Computed values

r²SCAN+rVV10 gives Sb2TeS5 (Cmcm) an E_exf of 23.6 meV/Å^2 and an exfoliation energy E_exf (dispersion term omitted) of 7.74 meV/Å^2.

r²SCAN+rVV10 gives 2H-tantalum disulfide (P63/mmc, #194) an E_exf of 22.5 meV/Å^2 and an exfoliation energy E_exf (dispersion term omitted) of 4.27 meV/Å^2.

r²SCAN+D4 gives HoB (Cmcm) an E_exf of 109.45 meV/Å^2.

r²SCAN+rVV10 gives GaSe2 (C2/m, #12) an E_exf of 18.4 meV/Å^2 and an exfoliation energy E_exf (dispersion term omitted) of 3.43 meV/Å^2.

r²SCAN+rVV10 gives Co2Nb4S13 (C2/m) an E_exf of 21.3 meV/Å^2 and an exfoliation energy E_exf (dispersion term omitted) of 4.36 meV/Å^2.

r²SCAN+rVV10 gives 3R-niobium disulfide (R3m, #160) an E_exf of 22.7 meV/Å^2 and an exfoliation energy E_exf (dispersion term omitted) of 4.71 meV/Å^2.

r²SCAN+D4 predicts that NdB (R-3m, #166) has an E_exf of 92.9 meV/Å^2 and an exfoliation energy E_exf (dispersion term omitted) of 83.51 meV/Å^2.

r²SCAN+rVV10 predicts that RbWOBr4 (C2/m) has an E_exf of 13.8 meV/Å^2 and an exfoliation energy E_exf (dispersion term omitted) of 3.1 meV/Å^2.

r²SCAN+U+rVV10 predicts that Fe2(C2O4)(HPO4)2·2H2O (P-1, #2) has an E_exf of 32.2 meV/Å^2.

r²SCAN+rVV10 predicts that CaBi2Se4 (R-3m, #166) has an E_exf of 17.9 meV/Å^2 and an exfoliation energy E_exf (dispersion term omitted) of 3.72 meV/Å^2.

r²SCAN+rVV10 gives ScTeSe4 (C2/m) an E_exf of 19.7 meV/Å^2 and an exfoliation energy E_exf (dispersion term omitted) of 5.81 meV/Å^2.

r²SCAN+D4 predicts that TiTe3 (P21/m) has an E_exf of 20.5 meV/Å^2 and an exfoliation energy E_exf (dispersion term omitted) of 7.59 meV/Å^2.

optB86b-vdW predicts that Ba4Cu (Cmce, #64) has an E_exf of 45.8 meV/Å^2.

r²SCAN+rVV10 gives CrSiSe3 (R-3, #148) an E_exf of 18.4 meV/Å^2 and an exfoliation energy E_exf (dispersion term omitted) of 3.6 meV/Å^2.

r²SCAN+D4 gives Nb5Se2 (I4/mmm, #139) an E_exf of 25.3 meV/Å^2 and an exfoliation energy E_exf (dispersion term omitted) of 8.78 meV/Å^2.

r²SCAN+D4 gives rhombohedral antimony telluride an E_exf of 16.5 meV/Å^2 and an exfoliation energy E_exf (dispersion term omitted) of 5.6 meV/Å^2.

r²SCAN+rVV10 gives HfTe (R-3m) an E_exf of 33.4 meV/Å^2 and an exfoliation energy E_exf (dispersion term omitted) of 7.97 meV/Å^2.

r²SCAN+D4 gives Ta2NbTe6 (C2/m, #12) an E_exf of 21.9 meV/Å^2 and an exfoliation energy E_exf (dispersion term omitted) of 8.78 meV/Å^2.

r²SCAN+D4 gives As2Te2Se (R-3m, #166) an E_exf of 17.5 meV/Å^2 and an exfoliation energy E_exf (dispersion term omitted) of 5.78 meV/Å^2.

r²SCAN+D4 gives Y4N3 (R-3m, #166) an E_exf of 142.7 meV/Å^2 and an exfoliation energy E_exf (dispersion term omitted) of 131.34 meV/Å^2.

r²SCAN+rVV10 predicts that 1T-titanium disulfide has an E_exf of 21.7 meV/Å^2.

r²SCAN+D4 predicts that arsenic monoselenide (Pbcn, #60) has an E_exf of 24.5 meV/Å^2 and an exfoliation energy E_exf (dispersion term omitted) of 11.49 meV/Å^2.

r²SCAN+rVV10 predicts that Pb3As2 (R-3m) has an E_exf of 35.55 meV/Å^2.

r²SCAN+D4 predicts that Hf3Te2 (I4/mmm, #139) has an E_exf of 20.4 meV/Å^2 and an exfoliation energy E_exf (dispersion term omitted) of 8.14 meV/Å^2.